{"formula": "Ni₂CoFe₂", "sg": "#107", "xc": "EAM (force field)", "remark": "doubtful: it relaxed to a cell whose proportions differ from the given one's by over 8%", "lowest q = 0 optical phonon frequency ν_opt (minus sign if imaginary) [cm^-1]": 159.6}
{"formula": "ordered Hf₀.₅Ti₀.₅O₂", "sg": "#14", "case": "+2% [100] uniaxial strain, lateral dimensions fixed", "xc": "PET-MAD-S 1.6 (machine-learned potential)", "lowest q = 0 optical phonon frequency ν_opt (minus sign if imaginary) [cm^-1]": -173.6}
{"formula": "PbCsBr₂I", "sg": "#123", "case": "under biaxial strain of -0.8% in the (100) plane", "xc": "PBE+D3", "lowest q = 0 optical phonon frequency ν_opt (minus sign if imaginary) [cm^-1]": 13.29}
{"formula": "ordered CdS₀.₅Se₀.₅", "sg": "#160", "case": "under biaxial strain of -1% in the (0001) plane", "xc": "SevenNet-l3i5+D3(BJ) (machine-learned potential)", "lowest q = 0 optical phonon frequency ν_opt (minus sign if imaginary) [cm^-1]": 30.80}
{"formula": "Ge₂COS", "sg": "#9", "xc": "PBE", "lowest q = 0 optical phonon frequency ν_opt (minus sign if imaginary) [cm^-1]": 91.59}
{"formula": "ferroelectric TaLiO₃", "case": "under biaxial strain of +1.5% in the (0001) plane", "xc": "PET-MAD-S 1.6+D3(BJ) (machine-learned potential)", "lowest q = 0 optical phonon frequency ν_opt (minus sign if imaginary) [cm^-1]": 139.9}
{"formula": "Ti₃SrBa₂O₉", "sg": "#25", "xc": "rigid-ion Morse (force field)", "remark": "doubtful", "lowest q = 0 optical phonon frequency ν_opt (minus sign if imaginary) [cm^-1]": 101.7}
{"formula": "NiFe₂Mn₂", "sg": "#42", "xc": "PET-OMat-S (machine-learned potential)", "lowest q = 0 optical phonon frequency ν_opt (minus sign if imaginary) [cm^-1]": 48.46}
{"formula": "ordered Cd₀.₅Hg₀.₅Te", "sg": "#115", "xc": "r2SCAN", "lowest q = 0 optical phonon frequency ν_opt (minus sign if imaginary) [cm^-1]": 23.04}
{"formula": "Ce2YO3", "sg": "P-3m1", "xc": "PBEsol", "lowest q = 0 optical phonon frequency ν_opt (minus sign if imaginary) [cm^-1]": 117.8}
{"formula": "CuMg₆O₇", "sg": "#166", "xc": "MACE-MPA-0 (machine-learned potential)", "lowest q = 0 optical phonon frequency ν_opt (minus sign if imaginary) [cm^-1]": -70.80}
{"formula": "CdMn₄O₈", "sg": "#12", "xc": "MACE-MPA-0 (machine-learned potential)", "lowest q = 0 optical phonon frequency ν_opt (minus sign if imaginary) [cm^-1]": 69.76}
{"formula": "gamma-CuBr", "sg": "F-43m", "case": "+1.6% uniaxial strain along [110], other dimensions held", "xc": "GFN1-xTB (tight binding)", "lowest q = 0 optical phonon frequency ν_opt (minus sign if imaginary) [cm^-1]": 162.5}
{"formula": "OsGe", "sg": "#198", "case": "constrained to the OsSi lattice", "xc": "PBEsol", "lowest q = 0 optical phonon frequency ν_opt (minus sign if imaginary) [cm^-1]": 103.2}
{"formula": "TiPbLa₂O₆", "sg": "#148", "xc": "PBE+U", "lowest q = 0 optical phonon frequency ν_opt (minus sign if imaginary) [cm^-1]": 74.43}
{"formula": "ordered Ge₀.₆₂₅Si₀.₃₇₅", "sg": "#156", "case": "-1.6% strain applied along the [112̄0] axis", "xc": "GFN1-xTB (tight binding)", "lowest q = 0 optical phonon frequency ν_opt (minus sign if imaginary) [cm^-1]": 46.82}
{"formula": "In₂Cu", "sg": "#225", "xc": "r2SCAN", "lowest q = 0 optical phonon frequency ν_opt (minus sign if imaginary) [cm^-1]": 122.5}
{"formula": "InSc₂YN₄", "sg": "#139", "xc": "PET-OMAD-S (machine-learned potential)", "lowest q = 0 optical phonon frequency ν_opt (minus sign if imaginary) [cm^-1]": 142.4}
{"formula": "TaHfC₂", "sg": "#123", "xc": "PBEsol", "lowest q = 0 optical phonon frequency ν_opt (minus sign if imaginary) [cm^-1]": 162.2}
{"formula": "VZrSi₂", "sg": "#26", "xc": "MACE-MPA-0 (machine-learned potential)", "lowest q = 0 optical phonon frequency ν_opt (minus sign if imaginary) [cm^-1]": 108.2}
{"formula": "Ga3NPAs", "sg": "Imm2", "xc": "PET-OMAD-S (machine-learned potential)", "lowest q = 0 optical phonon frequency ν_opt (minus sign if imaginary) [cm^-1]": 74.39}
{"formula": "antiperovskite PbCa₃O", "xc": "AM05", "lowest q = 0 optical phonon frequency ν_opt (minus sign if imaginary) [cm^-1]": 102.8}
{"formula": "MoZrN₂", "sg": "#187", "case": "under biaxial strain of -0.5% in the (0001) plane", "xc": "vdW-DF-cx", "lowest q = 0 optical phonon frequency ν_opt (minus sign if imaginary) [cm^-1]": 108.2}
{"formula": "NaAgSe", "sg": "P4/nmm", "case": "-1.5% biaxial strain in the (001) plane", "xc": "MACE-MPA-0 (machine-learned potential)", "lowest q = 0 optical phonon frequency ν_opt (minus sign if imaginary) [cm^-1]": 60.89}
{"formula": "sinoite (Si₂N₂O)", "xc": "MACE-MPA-0 (machine-learned potential)", "lowest q = 0 optical phonon frequency ν_opt (minus sign if imaginary) [cm^-1]": 164.9}
{"formula": "MgSiO3", "sg": "Cm", "xc": "rigid-ion Morse (force field)", "remark": "doubtful: it relaxed to a cell whose proportions differ from the given one's by over 8%", "lowest q = 0 optical phonon frequency ν_opt (minus sign if imaginary) [cm^-1]": -156.5}
{"formula": "ZrS2", "case": "sheet, +4.8% uniaxial strain in its plane, at right angles to a shortest lattice vector, other dimensions held", "xc": "MACE-MPA-0 (machine-learned potential)", "lowest q = 0 optical phonon frequency ν_opt (minus sign if imaginary) [cm^-1]": 132.8}
{"formula": "BiSbO₄", "sg": "#65", "case": "+1.6% strain applied along the [010] axis", "xc": "PBE", "lowest q = 0 optical phonon frequency ν_opt (minus sign if imaginary) [cm^-1]": 79.66, "average electronic part of the relative permittivity": 6.382}
{"formula": "Pd3Bi2CuSn2", "sg": "Pmm2", "xc": "MACE-MPA-0 (machine-learned potential)", "lowest q = 0 optical phonon frequency ν_opt (minus sign if imaginary) [cm^-1]": 20.70}
{"formula": "Al3GaO6", "sg": "R3", "case": "at 8 GPa", "xc": "PBEsol", "lowest q = 0 optical phonon frequency ν_opt (minus sign if imaginary) [cm^-1]": 224.6, "average electronic part of the relative permittivity": 3.469, "directionally averaged long-wavelength refractive index": 1.863, "n_e − n_o": -0.018}
{"formula": "ordered AlP₀.₂₅As₀.₇₅", "sg": "#8", "xc": "PBEsol", "lowest q = 0 optical phonon frequency ν_opt (minus sign if imaginary) [cm^-1]": 70.39, "average electronic part of the relative permittivity": 9.245, "directionally averaged long-wavelength refractive index": 3.041}
{"formula": "Cr₂ScCuSe₆", "sg": "#146", "xc": "SevenNet-0 (machine-learned potential)", "lowest q = 0 optical phonon frequency ν_opt (minus sign if imaginary) [cm^-1]": 40.67}